Simulation summary

PET-MAD-S 1.6 (machine-learned potential) predicts that RaAlO₆I (space group P312, trigonal) has a Voigt–Reuss–Hill shear modulus of 50.65 GPa, a Young's modulus E in the Hill approximation of 128.7 GPa, a C11 of 203.6 GPa, a C12 of 78.56 GPa, a C13 of 50.75 GPa and a C33 of 115.9 GPa.